With r²SCAN on r²SCAN+rVV10 geometries, we obtain for the reaction Ge-Se + CH3OH → Ge-OCH3 + H-Se of one molecule with one Ge-Se bond in a-GeSe (for one 2.36 Å Ge–Se bond chosen for its low-energy transition state, attacked Ge coordinated by 4 Se, leaving Se by 2 Ge, Ge–Se–Ge angle 97°) (remark: barely checked against measurements; a learned potential made the glass; probably about 0.2 eV too low, to judge by coupled cluster on molecules; a higher saddle may lie on the way) a relative TS energy ΔE_TS (w.r.t. the gas-phase reactant and guest-free glass) of 0.90 eV and a reaction barrier measured from the molecule's most stable state beside the bond of 1.29 eV.